Computed values

SCAN predicts that a two-dimensional structure of WTe2 (tungsten telluride) (-1.5% in-plane biaxial strain) has an ionization potential (IP) of 4.8 eV. PBEsol gives a sheet of WTeS an ionization potential (IP) of 4.8 eV. PBE predicts that a two-dimensional structure of GaHO2 (cell parameters taken from AuHO2) has an ionization potential (IP) of 6.0 eV. HSE06@PBE predicts that a two-dimensional structure of SnPbSeTe (remark: doubtful) has an ionization potential (IP) of 3.8 eV. HSE06 gives a two-dimensional structure of BiSb3Te6 (+0.5% in-plane biaxial strain) an ionization potential (IP) of 5.3 eV. HSE06@PBE predicts that a two-dimensional structure of GaS (gallium monosulfide) (cell parameters taken from GaSe) has an ionization potential (IP) of 6.6 eV. PBE0@PBE gives a two-dimensional structure of ordered W0.5Mo0.5O2 an ionization potential (IP) of 7.2 eV. PBE gives a two-dimensional structure of Sb2Se2Te an ionization potential (IP) of 5.5 eV. PBE gives a sheet of MoS2 (+0.5% biaxial strain in its plane) an ionization potential (IP) of 5.9 eV. PBEsol gives a two-dimensional structure of AgBr (silver(I) bromide) (cell parameters taken from AgI) an ionization potential (IP) of 6.3 eV. PBE gives a two-dimensional structure of Al2InGaTeSe3 (-2% in-plane biaxial strain) (remark: doubtful) an ionization potential (IP) of 5.6 eV. HSE06 predicts that a two-dimensional structure of Mo2Se2STe (remark: doubtful) has an ionization potential (IP) of 5.3 eV. HSE06@PBE gives a sheet of InTeI (+3% uniaxial strain along a shortest lattice vector, other dimensions held) an ionization potential (IP) of 6.8 eV. LDA predicts that a two-dimensional structure of GeTe (germanium monotelluride) has an ionization potential (IP) of 4.3 eV. HSE06+D3(BJ) gives a sheet of GeSSe (remark: doubtful) an ionization potential (IP) of 6.4 eV. r²SCAN gives a two-dimensional structure of Ga3P2N an ionization potential (IP) of 5.1 eV. HSEsol gives a two-dimensional structure of HfS2 (hafnium disulphide) (+2% uniaxial strain along the shortest lattice vector) an ionization potential (IP) of 7.0 eV. PBEsol gives a sheet of In2SeS (remark: doubtful) an ionization potential (IP) of 6.1 eV. LDA predicts that a two-dimensional structure of ordered GeS0.5Se0.5 has an ionization potential (IP) of 4.5 eV. PBEsol gives a two-dimensional structure of Bi2In2Se3TeS2 (remark: doubtful) an ionization potential (IP) of 6.0 eV. LDA predicts that a two-dimensional structure of ordered Mo0.5W0.5Te2 has an ionization potential (IP) of 5.0 eV. PBEsol gives a sheet of SnYSbTe4 (remark: doubtful) an ionization potential (IP) of 5.8 eV. r²SCAN gives a two-dimensional structure of InBiPCl (remark: doubtful) an ionization potential (IP) of 5.1 eV. PBE predicts that a two-dimensional structure of Hf3Se5S (+1.6% in-plane biaxial strain) has an ionization potential (IP) of 5.8 eV. PBEsol predicts that a two-dimensional structure of ordered WS0.5Se1.5 (remark: doubtful) has an ionization potential (IP) of 5.4 eV. PBEsol predicts that a sheet of GeBi2Te4 (remark: doubtful) has an ionization potential (IP) of 5.2 eV. r²SCAN predicts that a sheet of Ga2SeS (remark: doubtful) has an ionization potential (IP) of 6.3 eV. r²SCAN predicts that a two-dimensional structure of Sn2ZrPtS4Se4 (+1.5% in-plane uniaxial strain perpendicular to the shortest lattice vector) has an ionization potential (IP) of 6.2 eV. PBE gives a sheet of HgTaSeS2 an ionization potential (IP) of 6.1 eV. PBEsol predicts that a sheet of Zn2In2O5 has an ionization potential (IP) of 8.0 eV. PBEsol gives a two-dimensional structure of ZnCl2 (zinc dichloride) an ionization potential (IP) of 7.7 eV. WC gives a two-dimensional structure of GeBiSbTe4 (remark: doubtful) an ionization potential (IP) of 4.7 eV.